DFT results

| Compound | Space group | Method | Remark | Result | measured |
|---|---|---|---|---|---|
| Ca4SeTe3 | Cmmm | WC | - | hole mass (harmonic mean over directions) 0.335 m_e | - |
| Y₂PBi | P4/nmm, #129 | DFT-LDA | - | density of states within about 0.2 eV of the Fermi level 0.235 states/eV per atom | - |
| Ag₇Ir | Fm3̄m, #225 | CHGNet 0.3.0 (machine-learned potential) | without LO-TO splitting | highest zone-center phonon frequency 175 cm-1 | - |
| orthorhombic perovskite TiMgO₃ | Pnma, #62 | DD-r2SCANH | - | calculated smallest direct gap 4.411 eV | TiMgO3 (R-3): band gap 3.7 eV (298 K) |
| PtCaH₄ | Immm, #71 | OFR2 | - | formation energy -0.5 eV/atom | - |
| KRb₂TeH | P4/mmm, #123 | r2SCAN meta-GGA | - | hole mass (harmonic mean over directions) 0.839 m_e | - |
| Cd₃BeSe₄ | P4̄3m, #215 | LAK | - | energy of mixing from BeSe and CdSe in the F-43m structure 52.66 meV/atom | - |
| Cr3N | P6322 | DFT-LDA | - | density of states within about 0.2 eV of the Fermi level 0.946 states/eV per atom | - |
| WGeSi | F222, #22 | TM | - | density of states within about 0.2 eV of the Fermi level 0.397 states/eV per atom | - |
| Ba₄TeO₃ | Pm3̄m, #221 | DFT-LDA | doubtful: it includes the strain energy of another functional's geometry | formation energy -2.0 eV/atom | - |
| Sn₃FeRe₂ | Cmmm, #65 | SevenNet-0 (machine-learned potential) | - | volume 20 Å³/atom | - |
| Rb4HCl3 | Cmmm | r2SCAN meta-GGA | - | longest distance from H to its first shell of neighbours 3.183 Å | - |